DFT results

Compound, Case, Functional, Remark, Energy with respect to 0.25 rutile TiO2 + 0.75 rutile SnO2 [meV per formula unit]
superlattice of alternating rutile TiO2 and SnO2 layers in the (101) orientation, "alternating 1 and 3 cation planes, zero stress", HSE06 on r2SCAN+rVV10 geometries, not checked against measurements, 63.8